Simulation summary

Within PBEsol, the band of the symmetric C-H stretch of CH3 bonded to C (3 modes per cell) at the reacting site after the step Si-H* + Hf(NEtMe)4 → Si-Hf(NEtMe)3* + HNEtMe on Si(111), with one H on each top Si atom (1.2 nm² cell) (remark: the product may have lower forms) is found to have a harmonic freq. (intensity-weighted avg.) of 2947 1/cm.

Within PBEsol, the band of the bend of OH bonded to Si (mixed with the motion of the slab's own bonds; antisymmetric Si-O stretch of OH bonded to Si; the 2nd highest in wavenumber of 4 such; 2 modes per cell) on SiO2 (amorphous, surface OH: 4.1 nm⁻²) (1.5 nm² cell) (remark: such values missed their lab check in r2SCAN+rVV10; one small patch, and a learned potential made the glass) is found to have a harmonic freq. (intensity-weighted avg.) of 1050 1/cm.